Computed values

crystal & space group & system & method & remark & reciprocal of the direction-averaged inverse hole effective mass [mₑ] \\
\hline
yttrium niobate (YNbO$_{4}$) & P2/c & - & PBE & - & 1.760 \\
PbGeZn$_{2}$O$_{4}$ & P4mm & 1 + 1 superlattice & rev-vdW-DF2 & doubtful & 0.861 \\